Q: What does r²SCAN+rVV10 give for CdSrBaAsP (Cmc2₁, No. 36)?
A: The c-axis electron effective mass is 0.22 m0, the electron effective mass along a is 0.24 m0 and the electron mass parallel to the b-axis is 0.27 m0.

Q: What does r²SCAN+rVV10 give for Hg2BrF (Cm)?
A: The electron effective mass at 4° from the normal to the bc plane is 0.35 m0, the electron mass parallel to the b-axis is 0.86 m0 and the electron effective mass at 4° from the c axis is 0.87 m0.

Task: estimate the r2SCAN meta-GGA result for CaTiP₂O₈ (C2/m, No. 12).
Answer: electron mass parallel to the b-axis 1.2 m0, electron effective mass at 5° from the c axis 18 m0 and electron effective mass at 5° from the normal to the bc plane 33 m0

Task: estimate the r2SCAN meta-GGA result for KScSe₂O₆ (P6₃mc, No. 186).
Answer: electron mass m* in the basal (ab) plane 1.3 m0 and c-axis electron effective mass 18 m0

Q: What does r²SCAN+rVV10 give for CdBrCl (P3m1, No. 156)?
A: The electron mass m* in the basal (ab) plane is 0.32 m0 and the c-axis electron effective mass is 0.37 m0.

Q: What does r²SCAN+rVV10 give for UY₂Cs₂S₆ (C2/m, No. 12)?
A: The electron effective mass along a is 17 m0 and the electron mass parallel to the b-axis is 29 m0.

Q: What does r²SCAN+rVV10 give for C₁₀H₂₀O₂ (P2₁, No. 4)?
A: The electron effective mass at 7° from the c axis is 1.2 m0, the electron effective mass at 7° from the normal to the bc plane is 3.0 m0 and the electron mass parallel to the b-axis is 5.0 m0.

Task: estimate the r²SCAN+rVV10 result for Sr₂BaCs₃Br₉ (P3̄m1, No. 164).
Answer: electron mass m* in the basal (ab) plane 0.43 m0 and c-axis electron effective mass 0.39 m0

Q: What does r²SCAN+rVV10 give for OsTlH₂Br₈ (C2/m, No. 12)?
A: The electron mass parallel to the b-axis is 0.64 m0, the me* at 7° from a is 3.8 m0 and the electron m* at 7° relative to the a–b plane normal is 10 m0.

Task: estimate the r2SCAN meta-GGA result for TaAm₃O₆ (P2₁/c, No. 14).
Answer: electron m* at 9° relative to the a–b plane normal 11 m0, electron mass parallel to the b-axis 11 m0 and me* at 9° from a 19 m0

Q: What does r²SCAN+rVV10 give for CrS6F2 (C2/m)?
A: The electron mass parallel to the b-axis is 1.2 m0, the me* at 20° from a is 1.9 m0 and the electron m* at 20° relative to the a–b plane normal is 3.3 m0.

Q: What does r2SCAN meta-GGA give for Li3Mg5SnAs3 (R3m)?
A: The electron mass m* in the basal (ab) plane is 0.32 m0 and the c-axis electron effective mass is 0.29 m0.

Q: What does r²SCAN+U give for Li2UO3 (Cmmm)?
A: The c-axis electron effective mass is 3.1 m0, the electron effective mass along a is 6.7 m0 and the electron mass parallel to the b-axis is 8.2 m0.

Q: What does r²SCAN+U give for Cr₂GaCoO₆ (R3, No. 146)?
A: The electron mass m* in the basal (ab) plane is 3.4 m0 and the c-axis electron effective mass is 2.1 m0.

Q: What does r2SCAN meta-GGA give for BaMg₂As₂O₈ (R3̄, No. 148)?
A: The electron mass m* in the basal (ab) plane is 0.44 m0 and the c-axis electron effective mass is 0.51 m0.

Task: estimate the r2SCAN meta-GGA result for Mo₂Hg₂TeO₉ (P2₁/c, No. 14).
Answer: electron mass parallel to the b-axis 3.7 m0, electron effective mass at 18° from the normal to the bc plane 11 m0 and electron effective mass at 18° from the c axis 17 m0